Computed values

RhCl(PF3)2 adsorbed on Rh(211) precovered with 11.2 B per nm², 1.78 nm² cell; rev-vdW-DF2 (remark: the surface itself rearranges; a bond is so stretched that an adsorbate may be little more than its pieces; it may split as it lands); shortest bond from adsorbate Rh to surface B: 2.03 Å; shortest bond from adsorbate Rh to surface Rh: 2.69 Å; shortest bond from adsorbate Cl to surface Rh: 2.47 Å; shortest bond from adsorbate P to surface Rh: 2.20 Å; Rh-Cl bond length within the adsorbate: 2.48 Å; Rh-P bond length within the adsorbate: 2.17 Å